Simulation summary

Compound; Space group; Method; Enthalpy of mixing ΔH_mix from the P-62m end members SrCaSn and SrCaSi [meV per atom]
Sr6Ca6SnSi5; P-6, No. 174; PBEsol; 4.991
Sr3Ca3Sn2Si; P-62c; PBEsol; 6.011